| crystal | symmetry | theory | average distance from Ba to its 13 nearest neighbors [Å] | average distance from Sr to its 13 nearest neighbors [Å] |
|---|---|---|---|---|
| Ba3SrIr4 | Pm | r²SCAN | 3.681 | 3.648 |
| monoclinic BaSr$_{3}$Pt$_{4}$In$_{8}$ | Cm | PBEsol | 3.465 | 3.437 |